DFT-LDA run on hexagonal Mn4HgGaC2 in #187 (remark: doubtful: it includes the strain energy of another functional's geometry) finished: formation energy = 0.01 eV per atom
TASK run on Ba3CaTe4 in P4/mmm finished: computed smallest direct gap = 2.826 eV